Calculated properties

L12 Au3Pd (space group Pm-3m) | PBEsol | bulk modulus: 179 GPa
tetragonal Al2PtRh (space group P4/mmm) | PW91 | volume: 14 Å³/atom